a mean-field microkinetic model on rev-vdW-DF2 (worse than guessing on published processes) predicts that a thermal ALD recipe for PtSi (pulse order: Pt(PF3)4, SiH2I2) on PtSi(011) with Si surface termination (b < a < c cell) (doses: 10 Pa for 2 s then 100 Pa for 10 s, with 5 s purges) (remark: this model missed its lab check; growth from the precursor alone may be false; saturation is unsure, as dense layers rebuild the surface; no growth of PtSi; that may be false, as this functional puts deposition too far uphill) has a net Pt growth per cycle (100 °C) of 0.00 atoms/nm² and a net Si growth per cycle (100 °C) of 0.00 atoms/nm².